When the aqueous cleavage of the In-O bond of In(OH)F(H2O)-OIn(OH)2(H2O) (a cluster model of In2O3) by HCl (3 further explicit waters, etchant at 1 mol/L, its parts already together, a path on which the metal first binds the new group) is calculated with ωB97M-V/SMD//B3LYP-D4 (remark: this method missed its lab check; the change with temperature is unreliable; the metal has fewer neighbors than in many solids, so may react far more easily than its film; the metal may hold too few waters; ωB97M-V's barriers on metals are below measured ones; forms with a further bridge, which can be much lower, were left out), the Gibbs energy of activation at 80 °C taken as the largest increase from the reactants or any preceding minimum is 45.6 kJ mol⁻¹ and the log10 of the reaction rate per bond in 1/s from the Eyring equation at 80 °C with the preassociated etchant complex at 1 M is 6.1.

When a free-standing (001) slab of tetragonal (P42/nmc) HfO₂ with 6 cation layers (Miller indices refer to a 3.6 × 3.6 × 5.2 Å cell, 2 O per 25 Å² cell on each surface replaced by 2 F each) is calculated with r2SCAN on r2SCAN+rVV10 geometries (remark: not checked against measurements; it may have no barrier to the lower form; only metastable), the surface energy σ (mean of both faces, relative to the crystal and free HF and H2O at 0 K) is -0.99 J/m2, the excess energy over the bulk monoclinic (P21/c) polymorph and free HF and H₂O molecules at 0 K is -114.4 meV per cation, the E_sub per substitution of 2 F for one O on the pristine slab, using HF and producing H₂O (negative when energetically favoured) is -1.964 eV and the absolute vacuum-level difference between the two surfaces is 0.00 eV.

We ran ωB97M-V//ωB97X-D3(BJ) on the dissociation of CrBr₂⁻ into CrBr and Br⁻ in the gas phase (remark: not checked against measurements) and found that its 0 K dissociation energy is 2.61 eV.

When N-adsorbed RuSi(110) surface in the CsCl structure, 1 N atom per cell (A = 96 Å² per surface cell) is calculated with DFT (r2SCAN) (remark: not checked against measurements; a wider cell would probably scatter more), the share of surface-reflected electrons that conserve k∥ is 0.88 and the interband reflection probability of electrons is 0.20.